Calculated properties

DD-PBE0 on HSE06 geometries predicts that Mo_Si in β-carborundum (3C polytype, charge 0, spin 1, about Td symmetry, nucleus: Mo with 4 C at 2.03 Å, part of the defect and with the most spin) has a spin density integrated over the atom's Voronoi cell of 1.531 electrons.